First-principles data

1. (100)-oriented SrCuNiP2 surface (space group I-4m2), 10.0 Å thick film: HSEsol (remark: doubtful: it includes the strain energy of another functional's geometry) surface energy σ 1.2 J/m^2
2. (10-10)-oriented Co2Ga2Ge surface (space group P-3m1), 3.4 Å thick film: DFT-PBEsol surface energy σ 2.0 J/m^2